Within PBEsol on HSE06 geometries, the point defect Ni(i) in α-Al2O3 (R-3c) (charge -1, spin 1/2, about C1 symmetry, nucleus: Al with 5 O at 1.79 to 2.15 Å and 1 Ni at 2.18 Å, 2.18 Å from the atom with the most spin) (remark: this charge is never the stable one) is found to have a ²⁷Al quadrupolar coupling constant of -9.96 MHz and a ∫(ρ↑ − ρ↓) dV over the atom's Voronoi cell of 0.020 electrons.
The point defect Tc(Al) in wurtzite AlN (charge -1, spin 5/2, about C3v symmetry, nucleus: Al with 4 N at 1.85 to 1.90 Å, 3.07 Å from the atom with the most spin, mean of 3 alike) was studied in r2SCAN on HSE06 geometries, where its ²⁷Al quadrupolar coupling constant equals -3.70 MHz and its ∫(ρ↑ − ρ↓) dV over the atom's Voronoi cell equals 0.021 electrons.